r²SCAN+rVV10 predicts that a-Zn₀.₆Al₀.₄O₁.₂ (remark: a learned potential made the glass) has a Cahill-Pohl minimum thermal conductivity at 300 K of 1.1 W/(m K), a Cahill-Pohl minimum thermal conductivity at high temperature of 1.3 W/(m K), a longitudinal speed of sound of 6.05 km/s and a transverse speed of sound of 3.04 km/s.

r²SCAN+rVV10 gives a-Ge₄₉In₁₉Te₃₂ (remark: a learned potential made the glass; its conductivities tend to be high) a Cahill-Pohl minimum thermal conductivity at 300 K of 0.39 W/(m K), a Cahill-Pohl minimum thermal conductivity at high temperature of 0.40 W/(m K), a longitudinal speed of sound of 3.17 km/s and a transverse speed of sound of 1.77 km/s.

r²SCAN+rVV10 gives a-Hf₀.₆₇Zr₀.₂Si₀.₁₃O₂ (remark: a learned potential made the glass) a Cahill-Pohl minimum thermal conductivity at 300 K of 0.96 W/(m K), a Cahill-Pohl minimum thermal conductivity at high temperature of 1.1 W/(m K), a longitudinal speed of sound of 5.00 km/s and a transverse speed of sound of 2.65 km/s.

r²SCAN+rVV10 gives a-As₃₁Se₁₉Te₅₀ (remark: a learned potential made the glass; its conductivities tend to be high) a Cahill-Pohl minimum thermal conductivity at 300 K of 0.24 W/(m K), a Cahill-Pohl minimum thermal conductivity at high temperature of 0.25 W/(m K), a longitudinal speed of sound of 2.20 km/s and a transverse speed of sound of 1.16 km/s.

r²SCAN+rVV10 gives a-Ta₀.₃₉Nb₀.₃₁Hf₀.₁₈Ge₀.₁₂O₂.₃₅ (remark: a learned potential made the glass) a Cahill-Pohl minimum thermal conductivity at 300 K of 0.79 W/(m K), a Cahill-Pohl minimum thermal conductivity at high temperature of 0.85 W/(m K), a longitudinal speed of sound of 4.22 km/s and a transverse speed of sound of 2.30 km/s.

r²SCAN+rVV10 predicts that a-In₀.₆₂Sn₀.₃₈O₁.₆₉ (remark: a learned potential made the glass) has a Cahill-Pohl minimum thermal conductivity at 300 K of 0.93 W/(m K), a Cahill-Pohl minimum thermal conductivity at high temperature of 1.0 W/(m K), a longitudinal speed of sound of 5.15 km/s and a transverse speed of sound of 2.60 km/s.

r²SCAN+rVV10 predicts that a-HfLaSiOxNy (Hf:La:Si = 56:27:17, O:N = 66:34) (remark: a learned potential made the glass) has a Cahill-Pohl minimum thermal conductivity at 300 K of 0.85 W/(m K), a Cahill-Pohl minimum thermal conductivity at high temperature of 0.94 W/(m K), a longitudinal speed of sound of 4.75 km/s and a transverse speed of sound of 2.47 km/s.

r²SCAN+rVV10 predicts that a-As₃₈Ge₂₂Te₄₀ (remark: a learned potential made the glass; its conductivities tend to be high) has a Cahill-Pohl minimum thermal conductivity at 300 K of 0.28 W/(m K), a Cahill-Pohl minimum thermal conductivity at high temperature of 0.28 W/(m K), a longitudinal speed of sound of 2.41 km/s and a transverse speed of sound of 1.29 km/s.

r²SCAN+rVV10 predicts that a-Ge₂₇Si₃₇Te₃₆ (remark: a learned potential made the glass; its conductivities tend to be high) has a Cahill-Pohl minimum thermal conductivity at 300 K of 0.43 W/(m K), a Cahill-Pohl minimum thermal conductivity at high temperature of 0.44 W/(m K), a longitudinal speed of sound of 3.42 km/s and a transverse speed of sound of 1.94 km/s.

r²SCAN+rVV10 predicts that a-AlSiHfOxNy (Al:Si:Hf = 49:32:19, O:N = 80:20) (remark: a learned potential made the glass) has a Cahill-Pohl minimum thermal conductivity at 300 K of 1.2 W/(m K), a Cahill-Pohl minimum thermal conductivity at high temperature of 1.5 W/(m K), a longitudinal speed of sound of 6.52 km/s and a transverse speed of sound of 3.56 km/s.

r²SCAN+rVV10 gives a-B–C–H (42 at.% B, 48 at.% C and 10 at.% H, 1.727 g/cm3) (remark: a learned potential made the glass) a Cahill-Pohl minimum thermal conductivity at 300 K of 1.7 W/(m K), a Cahill-Pohl minimum thermal conductivity at high temperature of 2.7 W/(m K), a longitudinal speed of sound of 10.3 km/s and a transverse speed of sound of 6.01 km/s.

r²SCAN+rVV10 predicts that a-Si–H (93 at.% Si and 7 at.% H, 2.303 g/cm3) (remark: a learned potential made the glass) has a Cahill-Pohl minimum thermal conductivity at 300 K of 1.1 W/(m K), a Cahill-Pohl minimum thermal conductivity at high temperature of 1.3 W/(m K), a longitudinal speed of sound of 7.65 km/s and a transverse speed of sound of 4.39 km/s.